Computed values

Crystal, Space group, Case, Theory, Remark, Result, lab value
rhombohedral BaTiO3, "R3m, rhombohedral", -, rigid-ion Morse (force field), doubtful, isotropic shear modulus μ (Hill approximation) 87.54 GPa; isotropic Young's modulus in the Voigt–Reuss–Hill (VRH) scheme 222.7 GPa; C11 227.5 GPa; C12 130.5 GPa; C44 129.9 GPa; ν_VRH 0.272, "BaTiO3 (P4mm): Young's modulus 110 GPa (298 K, poled ceramic), Poisson's ratio 0.31 (ceramic, density 5.5 g/cm3); BaTiO3 (tetragonal, P4mm): shear modulus 67 GPa (polycrystal, 293 K)"
CdBiO2Cl, "P21/m, monoclinic", -0.5% strain applied along the [001] axis, PBE+D3, doubtful, directionally averaged hole effective mass (harmonic mean) 1.441 mₑ, -
Na2Li2OS, "R-3m, rhombohedral", -, HSE06@PBE, -, calculated minimum direct band gap 2.903 eV, -
Zn4Te3Se, "P-43m, cubic", -, LDA+U, -, calculated minimum direct band gap 1.118 eV, -